{"formula": "NiPd₃Zn₄As₄ (nickel palladium zinc arsenide)", "sg": "P4̄3m, #215", "xc": "HSE06", "mean atomic volume [Å3/atom]": 16.8}
{"formula": "Y₃AlN (yttrium aluminum nitride)", "sg": "Pm3̄m, #221", "xc": "optB86b-vdW", "mean atomic volume [Å3/atom]": 21.4}
{"formula": "LaTeF", "sg": "R3̄m, #166", "xc": "PET-MAD-S 1.6 (machine-learned potential)", "mean atomic volume [Å3/atom]": 28.6}
{"formula": "ScGaAl₂N₄ (scandium gallium aluminum nitride)", "sg": "P4̄2m, #111", "case": "uniaxial strain ε = -1.5% along [001]", "xc": "r²SCAN", "mean atomic volume [Å3/atom]": 11.6}